Computed values

formula & case & method & heat of solution of Se on Zr's site [eV] & heat of solution of Se on Zr's site at saturation [eV] & change of volume by one atom of Se on Zr's site [Å³] & binding energy of Se on Zr's site with a vacancy [eV] \\
\hline
hcp Zr & dilute Se impurity & r²SCAN & -1.01 & 2.16 & -10.6 & 0.56 \\